First-principles data

cubic Y3AlN4 (Pm-3m) by DFT-HSE06 => calculated energy band gap 0.69 eV
monoclinic Ga5PAs2Sb2(010) (Cm), 8.2 Å film by DFT-HSE06 => calculated energy band gap 1.52 eV
monoclinic InGa2TeSe2 (Cm) by PBE0@PBE => calculated energy band gap 1.73 eV
tetragonal BeCu2Cl4 (I-42m) by DFT-HSE06 => calculated energy band gap 4.05 eV